Simulation summary

- a single W adatom at an A step (with a square microfacet) of Ru(0001): RPBE (remark: the same calculation in r2SCAN+rVV10 missed its lab check on metal adatoms; the adatom is metastable, as it's lower once it enters or rearranges the surface) adatom adsorption energy at the lower step edge, referenced to the isolated atom (negative if bound) -7.190 eV